Computed values

rev-vdW-DF2 gives CH$_3$C(CH$_2$)CH$_3$* on Mo(111) a minimum adsorbate–surface C–Mo distance of 2.24 Å, a minimum adsorbate–surface H–Mo distance of 2.10 Å, a largest C-C bond length inside the adsorbate of 1.53 Å and a r(C–H) within the adsorbate of 1.15 Å.